Calculated properties

[HSE06 hybrid DFT] m-zirconia, (Ge_Zr + Sc_Zr) complex, charge 0, spin 1/2, about C1 symmetry, nucleus: Zr with 7 O at 2.04 to 2.32 Å, 3.68 Å from the atom with the most spin (remark: a lower, rearranged state exists; the isotropic part lacks core polarization): axial ⁹¹Zr hyperfine coupling b (A∥ = a + 2b) = -1.10 MHz
[PBEsol on HSE06 geometries] HZO (HfZrO₄) (Pc), (Ga_Hf + Y_Zr) complex, polar orthorhombic phase, Hf and Zr in alternate (001) planes, charge -1, spin 1/2, about C1 symmetry, nucleus: Zr with 7 O at 2.00 to 2.30 Å, 3.15 Å from the atom with the most spin (remark: this charge is never the stable one; the isotropic part lacks core polarization): axial ⁹¹Zr hyperfine coupling b (A∥ = a + 2b) = -0.28 MHz